Simulation summary

monoclinic HfO2, defect pair of substitutional Nb on the Hf site and a missing O atom, charge -1, spin 1, on the O site with 4 Hf at a mean 2.20 Å, about C1 symmetry, nucleus: O with 3 Hf at 2.04 to 2.13 Å, 3.52 Å from the atom with the most spin; DD-PBE0 on HSE06 geometries; isotropic ¹⁷O hyperfine coupling a: -3.34 MHz; axial ¹⁷O hyperfine coupling b (A∥ = a + 2b): -1.46 MHz; net spin on the atom (in its Voronoi cell): 0.030 electrons